First-principles data

According to PW91, ordered Si0.5Ge0.5 [No. 156] has a volume of 22.1 Å³/atom.
According to DFT (PBE), HfZrNbN3 [P3m1] (+0.5% biaxial strain in the (0001) plane) has a volume of 11.6 Å³/atom.